Calculated properties

[PBE] Cs2Rb (Fmmm), (010) surface, 11.3 Å film: calculated electronic band gap = 0.00 eV
[r2SCAN+rVV10] orthorhombic PtNiSi2 (Pmc2_1, no. 26): D(E) averaged from about 0.2 eV below to about 0.2 eV above E_F = 0.216 states/eV per atom
[PBE] cubic Al3BN4 (P-43m, no. 215): mean electronic dielectric constant ε_∞ = 4.855, n_∞ (orientational average) = 2.203, n_e − n_o = 0.000
[PET-OMat-S (machine-learned potential)] monoclinic AlB4N3P2 (Cm, no. 8), V(N)[0] defect (site 2 of 3), 30-atom supercell, referenced to the pure elements: formation enthalpy = 4.20 eV